Compound; Case; Theory; Remark; a_iso(¹¹⁵In) [MHz]; ¹¹⁵In A-tensor principal value (smallest by absolute value) [MHz]; Principal ¹¹⁵In hyperfine coupling constant of intermediate magnitude [MHz]; Strongest principal hyperfine coupling to the indium-115 nucleus [MHz]
amorphous InGaZnO4 (a-InGaZnO4); "In atom (neighbours O at 2.16, 2.17, 2.19, 2.20, 2.29 and 2.33 Å; nearest metal Zn at 3.04 Å; 5.35 Å from the defect) at an O vacancy (charge +1; the missing O was bonded to 2 In and 1 Zn; nearest metals In at 1.9 Å, In at 1.9 Å, Zn at 2.9 Å, Zn at 3.4 Å and Ga at 3.6 Å)"; r2SCAN; "not checked against measurements; a learned potential made the glass; this method's Ga and In couplings were 30 to 70% too small in two measured radicals; the isotropic part lacks core polarization; this form is never the stable one in HSE06"; 18.4; 17.4; 17.6; 20.2